CaO2 in Cmcm
functional: r2SCAN0
computed energy gap: 5.60 eV

InBrI$_2$ in P$\bar{1}$, #2
functional: rVV10
enthalpy of formation: -0.89 eV atom⁻¹